Computed values

We ran r2SCAN+rVV10 on a Mo atom (bonded to 6 F) of intact adsorbed MoF6 on uncovered (110) face of molybdenum (θ = 0.89 nm⁻²) (remark: at best metastable, as a reacted form is lower) and found that its shortest bond length Mo-F is 1.86 Å, its longest bond length Mo-F is 2.14 Å and its height above the adsorbate-free surface's top heavy atom is 3.2 Å.
We ran r2SCAN+rVV10 on a Mo atom (bonded to 6 F, and to Ti of the surface) of intact adsorbed MoF6 on (111) surface of TiN with a full oxygen overlayer where the next nitrogen layer would lie and hydrogen on every third oxygen atom (θ = 1.08 nm⁻²) (remark: an idealized termination; may be in another magnetic state; a bond of the surface opens) and found that its shortest bond length Mo-F is 1.84 Å, its longest bond length Mo-F is 2.12 Å, its bond length Mo-Ti (to the surface) is 2.53 Å and its height above the adsorbate-free surface's top heavy atom is 3.5 Å.
We ran r2SCAN+rVV10 on a Mo atom (in F5Mo; bonded to 5 F, and to N of the surface) of reacted MoF6 (split into F5H2MoN (with NH2 from the slab, with no bond to the surface) and F (on Si)) on (0001) surface of β-Si3N4 with NH2 and NH coverages of 6.0 and 6.0 nm⁻² (θ = 0.67 nm⁻²) (remark: other products may be lower) and found that its shortest bond length Mo-F is 1.86 Å, its longest bond length Mo-F is 1.87 Å, its bond length Mo-N (to the surface) is 1.87 Å and its height above the adsorbate-free surface's top heavy atom is 2.6 Å.
When a Mo atom (in F5Mo; bonded to 5 F, and to 2 O of the surface) of reacted MoF6 (split into F5Mo (on Hf and O) and F (on Hf)) on pristine monoclinic HfO2(-111) (θ = 0.76 nm⁻²) is calculated with r2SCAN+rVV10 (remark: other products may be lower), the shortest bond length Mo-F is 1.83 Å, the longest bond length Mo-F is 2.06 Å, the shortest bond length Mo-O (to the surface) is 1.80 Å, the longest bond length Mo-O (to the surface) is 2.25 Å and the height above the adsorbate-free surface's top heavy atom is 1.5 Å.